Computed values

Calculations on rhombohedral F$_6$MnSr (space group R-3m, #166) with GW (G₀W₀@r²SCAN) yield an energy separation between the spin-up and spin-down conduction band minima of 0.17 eV.